Calculated properties

When one impact of a neutral 50 eV Ar atom on clean Si(100)-p(2×2) asymmetric-dimer surface after addition of 13.5 F/nm² (polar angle 0°, aim 0.1 Å from highest Si, trajectory clearing an F at 0.8 Å above the top by 1.30 Å and an F at 0.6 Å above the top by 1.50 Å, T_slab = 0 K) is calculated with PBEsol on r2SCAN geometries (remark: not checked against measurements; the slab is thin for this impact; one trajectory, not a mean), the lasting energy change (of the relaxed slab and whatever left it, at rest, over the untouched slab and the free projectile) is 6.59 eV.